{"compound": "hexagonal SnC", "space_group": "P6_3mc, hexagonal", "system": "(0001)-plane biaxial strain: +3%", "method": "DFT (r2SCAN)", "mean electron effective mass [electron masses]": 0.07}
{"compound": "trigonal PbSb2O6", "space_group": "P-31m, trigonal", "system": "(10-10)-plane biaxial strain: +0.8%", "method": "DFT (PBEsol)", "mean electron effective mass [electron masses]": 0.40}